First-principles data

r2SCAN + spin-orbit coupling run on K₂SrNb₆Cl₁₈ (space group R3̄) finished: electronic band gap at the r2SCAN+SOC level = 1.18 eV
r2SCAN + spin-orbit coupling run on cubic double perovskite Sr₂ZnWO₆ finished: electronic band gap at the r2SCAN+SOC level = 3.17 eV